| Crystal | Symmetry | Case | Method | Largest persistent d-electron local moment in the paramagnet [μ_B] | Highest instantaneous on-site magnetic moment of the d electrons [μ_B] |
|---|---|---|---|---|---|
| AlB2-type TiB2 | P6/mmm | O substituting for B, 1 in 16 | PBEsol+DMFT | 0.077 | 1.560 |